First-principles data

RPBE//rev-vdW-DF2 gives the reaction Mo(N(CH3)2)4(g) + 0.3429 CH3CH2I(g) + 4/5 H2(g) → Mo(s) + 24/7 HN(CH3)2(g) + 0.3429 CH2CHI(g) + 2/7 C2H6(g) + 4/7 HCN(g) (remark: this method missed its lab check, putting depositions too far uphill) a reaction energy without zero-point or thermal corrections of -0.81 eV, a reaction Gibbs energy at 200 °C with all gaseous species at partial pressures of 1 bar of -2.68 eV, a reaction Gibbs energy at 300 °C with all gaseous species at partial pressures of 1 bar of -3.08 eV and a reaction Gibbs energy at 400 °C with all gaseous species at partial pressures of 1 bar of -3.47 eV. optB88-vdW//rev-vdW-DF2 predicts that the reaction Co(iPr-dad)2(g) + 2 SiH2Cl2(g) → CoSi2(s) + 2 CH3CN(g) + 5 C2H2(g) + 2 HCN(g) + 7 H2(g) + 4 HCl(g) (iPr-dad: 1,4-diisopropyl-1,4-diazabutadiene) (remark: this method missed its lab check, putting depositions too far uphill) has a reaction energy without zero-point or thermal corrections of 21.13 eV, a reaction Gibbs energy at 200 °C with all gaseous species at partial pressures of 1 bar of 6.96 eV, a reaction Gibbs energy at 300 °C with all gaseous species at partial pressures of 1 bar of 4.49 eV and a reaction Gibbs energy at 400 °C with all gaseous species at partial pressures of 1 bar of 2.01 eV. RPBE//rev-vdW-DF2 gives the reaction Ru(EtCp)2(g) + 14 HCOOH(g) → Ru(s) + 28 CO(g) + 23 H2(g) (remark: this method missed its lab check, putting depositions too far uphill) a reaction energy without zero-point or thermal corrections of 30.22 eV, a reaction Gibbs energy at 200 °C with all gaseous species at partial pressures of 1 bar of 0.27 eV, a reaction Gibbs energy at 300 °C with all gaseous species at partial pressures of 1 bar of -4.72 eV and a reaction Gibbs energy at 400 °C with all gaseous species at partial pressures of 1 bar of -9.74 eV. rev-vdW-DF2 gives the reaction 1/2 Al(CH3)3(g) + 1/2 [RhCl3]2(g) → Rh(s) + 1/2 AlCl3(g) + 3/2 CH3Cl(g) (remark: this method missed its lab check, putting depositions too far uphill) a reaction energy without zero-point or thermal corrections of -2.93 eV, a reaction Gibbs energy at 200 °C with all gaseous species at partial pressures of 1 bar of -3.34 eV, a reaction Gibbs energy at 300 °C with all gaseous species at partial pressures of 1 bar of -3.43 eV and a reaction Gibbs energy at 400 °C with all gaseous species at partial pressures of 1 bar of -3.51 eV. optB88-vdW//rev-vdW-DF2 predicts that the reaction Ir(EtCp)(chd)(g) + 9/4 (CH3)3CNH2(g) → Ir(s) + 79/8 C2H4(g) + 9/4 HCN(g) (chd: 1,3-cyclohexadiene) (remark: this method missed its lab check, putting depositions too far uphill) has a reaction energy without zero-point or thermal corrections of 9.79 eV, a reaction Gibbs energy at 200 °C with all gaseous species at partial pressures of 1 bar of 1.71 eV, a reaction Gibbs energy at 300 °C with all gaseous species at partial pressures of 1 bar of 0.22 eV and a reaction Gibbs energy at 400 °C with all gaseous species at partial pressures of 1 bar of -1.25 eV. RPBE//rev-vdW-DF2 predicts that the reaction MoO2Br2(g) + 3 SiH3CH3(g) → MoSi2(s) + SiBr2(g) + 2 CO(g) + 15/2 H2(g) + CH3(g) (remark: this method missed its lab check, putting depositions too far uphill) has a reaction energy without zero-point or thermal corrections of 6.18 eV, a reaction Gibbs energy at 200 °C with all gaseous species at partial pressures of 1 bar of 0.99 eV, a reaction Gibbs energy at 300 °C with all gaseous species at partial pressures of 1 bar of 0.10 eV and a reaction Gibbs energy at 400 °C with all gaseous species at partial pressures of 1 bar of -0.81 eV. rev-vdW-DF2 predicts that the reaction TiCpCl3(g) + 5/2 [AlCl3]2(g) + 15/2 H2(g) → Al3Ti(s) + AlCp(g) + AlCl3(g) + 15 HCl(g) (remark: this method missed its lab check, putting depositions too far uphill) has a reaction energy without zero-point or thermal corrections of 19.13 eV, a reaction Gibbs energy at 200 °C with all gaseous species at partial pressures of 1 bar of 14.71 eV, a reaction Gibbs energy at 300 °C with all gaseous species at partial pressures of 1 bar of 13.82 eV and a reaction Gibbs energy at 400 °C with all gaseous species at partial pressures of 1 bar of 12.95 eV.